DFT results

non-crystalline InGaZnO4, Zn atom (bonded to 4 O; 3.71 Å from the defect) at interstitial H (charge -1; as a hydroxyl; nearest metals Zn at 2.1 Å, Ga at 2.4 Å, In at 2.5 Å, Zn at 2.6 Å and Zn at 2.7 Å)
functional: LAK on r2SCAN geometries
remark: such values missed their lab check; a learned potential made the glass; metals trap two of the electrons, and in HSE06 such forms are almost never as stable as charge +1; includes a lasting rearrangement of the glass
zinc-67 quadrupolar coupling C_Q: 33.7 MHz